Simulation summary

At the HSE06 on r²SCAN+rVV10 geometries level, Ba/W co-substituted Pca2₁ ZrO2 (Ba on 6.25% of cation sites, W on 6.25% of cation sites) (stress-free, single Zr28Ba2W2O64 special quasirandom structure, collective polarization reversal through the Pbcm intermediate with oxygen crossing the cation planes) shows a computed E_gap (at the transition state) of 3.75 eV.
At the r2SCAN meta-GGA level, rock salt ZnO with Se on 4.17% of the anion sites (fully relaxed Zn48O46Se2 supercell) (remark: the same calculation in HSE06 missed its lab check) shows a computed E_gap (counting any defect levels) of 1.36 eV.
At the HSE06 on r²SCAN+rVV10 geometries level, perovskite SrHfO3 with 1 Hf replaced by Ce in a supercell of 8 formula units (fully relaxed, space group P-1) (remark: not checked against measurements) shows a computed E_gap of 4.62 eV.
According to HSE06 on r²SCAN+rVV10 geometries, tetragonal P42/nmc HfO2 with Ca and W substituting 6.25% and 6.25% of the cations, respectively (fully relaxed Hf28Ca2W2O64 supercell, one special quasi-random structure) (remark: not checked against measurements; the tetragonal cell is distorted, and is tetragonal only on average) has a computed E_gap (counting any defect levels) of 4.29 eV.
At the HSE06 on r²SCAN+rVV10 geometries level, wurtzite GaN co-doped with Zn (37.5% of cation sites) and Mo (12.5% of cation sites) (fully relaxed Ga24Zn18Mo6N48 supercell, one special quasi-random structure) (remark: this method missed its lab check; a structure wasn't relaxed in its final electronic state; a structure has almost no gap, so the k-mesh may be too coarse) shows a computed E_gap (counting any defect levels) of 0.51 eV.
At the HSE06 on r²SCAN+rVV10 geometries level, tetragonal (P42/nmc) Hf0.25Zr0.75O2:Gd with Gd at a cation-site fraction of 12.5% and compensating V_O at an O-site fraction of 3.12% (fully relaxed Zr21Hf7Gd4O62 supercell, one special quasi-random structure) (remark: not checked against measurements; 4f levels left out) shows a computed E_gap (counting any defect levels) of 5.59 eV.
At the r2SCAN meta-GGA level, wurtzite Al0.75Sc0.25N with As on 8.33% of the anion sites (stress-free, one quasi-random Al36Sc12N44As4 cell) (remark: the same calculation in HSE06 missed its lab check) shows a computed E_gap (counting any defect levels) of 1.93 eV.
At the HSE06 hybrid DFT level, monoclinic P21/c HfO2 with 6.25% cation-site Ho doping and 1.56% of O sites vacant for charge compensation (fully relaxed Hf30Ho2O63 supercell, one special quasi-random structure) (remark: not checked against measurements; 4f levels left out) shows a computed E_gap (counting any defect levels) of 5.43 eV.
According to DD-PBE0 on r²SCAN+rVV10 geometries, perovskite BaTiO3 with 4 Ba replaced by Ca and 4 Ti by Hf in a supercell of 8 formula units (single quasirandom supercell with P1 symmetry at zero stress) (remark: not checked against measurements) has a computed E_gap of 4.38 eV.
At the r²SCAN+rVV10 level, ZrO2 in the antipolar Pbca structure with a cation-site Ce doping level of 6.25% (film constrained in plane to the (001) net of the polar phase, biaxially strained by +2%, own lowest-energy orientation, alloy modeled by one Zr30Ce2O64 SQS) (remark: not checked against measurements) shows a computed E_gap (counting any defect levels) of 2.45 eV.
At the HSE06 on r²SCAN+rVV10 geometries level, polar orthorhombic (Pca21) Hf0.25Zr0.75O2 with Gd on 6.25% of the cation sites and compensating vacancies on 1.56% of the O sites (zero stress, single Zr23Hf7Gd2O63 SQS, lowest-energy unconstrained switching path found, 32 f.u. reversed) (remark: 4f levels left out) shows a computed E_gap (at the transition state) of 5.21 eV.
According to HSE06 on r²SCAN+rVV10 geometries, monolayer GaInSeTe2 in the α-In2Se3 structure (bottom to top: Te-Ga-Se-In-Te) (relaxed from a polar start, tetrahedral metal below and octahedral metal above) (remark: not checked against measurements) has a computed E_gap of 1.03 eV.